Computed values

1. peroxo species hosting self-trapped holes (charge state +2) in reduced-density a-InGaZnO4 (4.75 g/cm³), on atoms within a few Å of an O site at the top of the valence band, originally bonded to Zn at 1.91 Å, Zn at 1.98 Å, In at 2.06 Å: DFT-HSE06 (remark: a learned potential made the glass; not checked against measurements, and a related check on crystals missed; a single hole may be bound too weakly; one site in one model) effective correlation energy U 0.19 eV